Simulation summary

An ordered monolayer of the alkyne C12H5F17 (R-C≡CH → RCC* + ½ H2, R = 1H,1H,2H,2H-perfluorodecyl) on clean tungsten (110) surface (grafting density 2.83 molecules/nm², 1 per simulation cell) was studied in rev-vdW-DF2 (remark: this kind of calculation missed its lab check), where its adlayer thickness from the outermost atom of the uncoated surface to that of the adsorbates, disregarding hydrogen equals 11.7 Å.

Within rev-vdW-DF2, an ordered monolayer of the alcohol C12H26O (R-OH → RO* + H*, R = dodecyl, H* on a surface anion) on bare (0001) surface of α-Al2O3 (grafting density 5.11 molecules/nm², 1 per simulation cell) (remark: this kind of calculation missed its lab check) is found to have an adlayer thickness from the outermost atom of the uncoated surface to that of the adsorbates, disregarding hydrogen of 15.3 Å.

An ordered monolayer of the thiol C8H18S (R-SH → RS* + H*, R = octyl, H* on a surface anion) on clean monoclinic HfO2(-111) (grafting density 2.29 molecules/nm², 1 per simulation cell) was studied in rev-vdW-DF2 (remark: this kind of calculation missed its lab check), where its adlayer thickness from the outermost atom of the uncoated surface to that of the adsorbates, disregarding hydrogen equals 4.9 Å.

An ordered monolayer of the phosphonic acid C4H11O3P (R-PO(OH)2 → RPO3H* + ½ H2, R = butyl) on clean copper (100) surface (grafting density 3.94 molecules/nm², 1 per simulation cell) was studied in rev-vdW-DF2 (remark: this kind of calculation missed its lab check), where its adlayer thickness from the outermost atom of the uncoated surface to that of the adsorbates, disregarding hydrogen equals 6.7 Å.

Within rev-vdW-DF2, an ordered monolayer of the alkyne C10H18 (R-C≡CH → RCC* + ½ H2, R = octyl) on clean molybdenum (110) surface (grafting density 4.09 molecules/nm², 2 per simulation cell) (remark: this kind of calculation missed its lab check) is found to have an adlayer thickness from the outermost atom of the uncoated surface to that of the adsorbates, disregarding hydrogen of 9.6 Å.

Within rev-vdW-DF2, an ordered monolayer of the carboxylic acid C13H10O2 (R-COOH → RCOO* + H*, R = biphenyl-4-yl, H* on a surface anion) on clean (111) facet of Cu2O (grafting density 3.23 molecules/nm², 1 per simulation cell) (remark: this kind of calculation missed its lab check; a non-stoichiometric surface may be more stable; protons moved, so the layer isn't quite the equation's product; includes a rearrangement of the surface) is found to have an adlayer thickness from the outermost atom of the uncoated surface to that of the adsorbates, disregarding hydrogen of 8.4 Å.